Calculated properties

Calculations on RbNaGe2H6 (No. 6) with r2SCAN yield a ⟨d_NN⟩ (Rb site, 9-fold coordination) of 2.994 Å.